{"compound": "SrCrF4", "space_group": "I4/mcm", "system": "neutral F vacancy, 24-atom cell", "method": "r2SCAN", "total magnetization of the cell [μ_B]": 17, "maximum spin magnetic moment on a single atom [μ_B]": 3.502}
{"compound": "CuFeI4", "space_group": "C2", "system": "point defect Ru_{Fe}, 1/6 substitution", "method": "HSE06", "remark": "doubtful: a missing or small moment may come from starting with too little spin, or none", "total magnetization of the cell [μ_B]": 4}
{"compound": "Rb2CN2 (rubidium carbodiimide)", "space_group": "C2/m", "system": "point defect Rb_{i}⁰, 35-atom host supercell", "method": "PBEsol", "total magnetization of the cell [μ_B]": 1, "maximum spin magnetic moment on a single atom [μ_B]": 0.045}
{"compound": "wurtzite magnesium telluride", "space_group": "P63mc", "system": "point defect Br_{Te}, 1/18 substitution", "method": "PBEsol", "remark": "doubtful", "total magnetization of the cell [μ_B]": 0.468, "maximum spin magnetic moment on a single atom [μ_B]": 0.010}
{"compound": "Na2SnBr4", "space_group": "Cmmm", "system": "point defect In_{Sn}, 1/4 substitution", "method": "r2SCAN", "total magnetization of the cell [μ_B]": 1, "maximum spin magnetic moment on a single atom [μ_B]": 0.400}
{"compound": "MgZn2O3", "space_group": "I-4m2", "system": "point defect V_{Mg}⁰, 30-atom host supercell", "method": "optB88-vdW", "total magnetization of the cell [μ_B]": 2, "maximum spin magnetic moment on a single atom [μ_B]": 0.292}
{"compound": "zinc-blende indium antimonide", "space_group": "F-43m", "system": "point defect Mo_{In}, 1/16 substitution", "method": "mBEEF", "total magnetization of the cell [μ_B]": 1.074, "maximum spin magnetic moment on a single atom [μ_B]": 0.915}
{"compound": "CuInSiO4", "space_group": "Imma", "system": "point defect Al_{Si}, 1/6 substitution", "method": "SCAN+rVV10", "total magnetization of the cell [μ_B]": 0.999, "maximum spin magnetic moment on a single atom [μ_B]": 0.252}
{"compound": "K2SrCr2O8", "space_group": "R-3m", "system": "point defect V_{Sr}⁰, 52-atom host supercell", "method": "r2SCAN", "total magnetization of the cell [μ_B]": 2, "maximum spin magnetic moment on a single atom [μ_B]": 0.149}
{"compound": "orthorhombic silver aluminate", "system": "point defect Li_{Al}, 1/8 substitution", "method": "PBEsol", "remark": "doubtful: the moment doesn't fit the electron count, so bands are partly filled on this k-mesh", "total magnetization of the cell [μ_B]": 1.839, "maximum spin magnetic moment on a single atom [μ_B]": 0.220}
{"compound": "Sr4HfCoO8", "space_group": "Cmmm", "system": "point defect V_{Sr}⁰ (site 1 of 2), 28-atom host supercell", "method": "r2SCAN", "total magnetization of the cell [μ_B]": 4, "maximum spin magnetic moment on a single atom [μ_B]": 1.374}
{"compound": "Ba2SrCaTe4", "space_group": "P2/m", "system": "point defect As_{Te} (next to 3 Ba, 2 Ca and 1 Sr), 12.5% As-doped", "method": "r2SCAN", "total magnetization of the cell [μ_B]": 1, "maximum spin magnetic moment on a single atom [μ_B]": 0.607}
{"compound": "Ba3Sc2WO9", "space_group": "P-3m1", "system": "neutral O vacancy (next to 2 Sc), 30-atom cell", "method": "r2SCAN", "remark": "doubtful", "total magnetization of the cell [μ_B]": 1.972}
{"compound": "RbO4Br", "space_group": "Pnma", "system": "point defect V_{Br}⁰, 48-atom host supercell", "method": "MS0", "total magnetization of the cell [μ_B]": 3.001, "maximum spin magnetic moment on a single atom [μ_B]": 0.699}
{"compound": "antiperovskite Co3CuN", "system": "point defect B_{N}, 1/8 substitution", "method": "HSE06", "total magnetization of the cell [μ_B]": 43.8, "maximum spin magnetic moment on a single atom [μ_B]": 1.956}
{"compound": "BeHg2Te3", "space_group": "P3m1", "system": "neutral Hg vacancy (site 1 of 4), 36-atom cell", "method": "r²SCAN+rVV10", "remark": "doubtful", "total magnetization of the cell [μ_B]": 0.000}
{"compound": "In3GaAl3N7", "space_group": "R3m", "system": "neutral Al vacancy (site 2 of 3), 42-atom cell", "method": "r2SCAN", "remark": "doubtful: the moment doesn't fit the electron count, so bands are partly filled on this k-mesh", "total magnetization of the cell [μ_B]": 2.772, "maximum spin magnetic moment on a single atom [μ_B]": 0.650}
{"compound": "ceria (CeO2)", "space_group": "Fm-3m", "system": "point defect C_{O}, 2.5% C-doped", "method": "PBEsol+SOC", "total magnetization of the cell [μ_B]": 1.991, "maximum spin magnetic moment on a single atom [μ_B]": 0.661, "maximum on-site orbital magnetic moment (absolute value) [μ_B]": 0.008}
{"compound": "MgHgZn2Te4", "space_group": "I-4", "system": "point defect Ga_{Hg}, 1/4 substitution", "method": "M05-2X", "remark": "doubtful", "total magnetization of the cell [μ_B]": 1}
{"compound": "ZnReF6", "space_group": "R-3", "system": "point defect O_{F}, 16.7% O-doped", "method": "SCAN", "total magnetization of the cell [μ_B]": 2, "maximum spin magnetic moment on a single atom [μ_B]": 1.604}
{"compound": "SrI4", "space_group": "P-1", "system": "point defect V_{I}⁰ (next to 1 I and 3 Sr), 30-atom host supercell", "method": "PBEsol", "total magnetization of the cell [μ_B]": 1, "maximum spin magnetic moment on a single atom [μ_B]": 0.399}
{"compound": "GdInO3", "space_group": "P63cm", "system": "Y substituting for Gd (site 2 of 2), 1 in 6", "method": "r2SCAN", "total magnetization of the cell [μ_B]": 35, "maximum spin magnetic moment on a single atom [μ_B]": 6.931}
{"compound": "Ga3Al5P5As3", "space_group": "Cm", "system": "Si substituting for Al (site 2 of 5), 10% Si", "method": "PBEsol", "remark": "doubtful", "total magnetization of the cell [μ_B]": 0.246, "maximum spin magnetic moment on a single atom [μ_B]": 0.027}
{"compound": "FrTl3I4", "space_group": "Cmmm", "system": "Zn substituting for Tl (site 1 of 2), 1 in 12", "method": "r²SCAN+rVV10", "total magnetization of the cell [μ_B]": 1, "maximum spin magnetic moment on a single atom [μ_B]": 0.513}